Computed values

- MoSiC2 (Ima2, orthorhombic): DFT (LDA) density of states within about 0.4 eV of the Fermi level 0.488 states/eV per atom
- Mo2W2GeSi7 (P4mm, tetragonal), +2.4% biaxial (001) strain at constant perpendicular cell length: DFT-r2SCAN density of states within about 0.4 eV of the Fermi level 0.102 states/eV per atom, mean in-plane stress, positive in tension 11.43 GPa
- MoW2NbSe8 (Imm2, orthorhombic): DFT-r2SCAN (remark: doubtful) density of states within about 0.4 eV of the Fermi level 0.267 states/eV per atom
- OsCrO6 (P4/mbm, tetragonal), +1% (001) biaxial strain: DFT-r2SCAN (remark: doubtful) density of states within about 0.4 eV of the Fermi level 0.427 states/eV per atom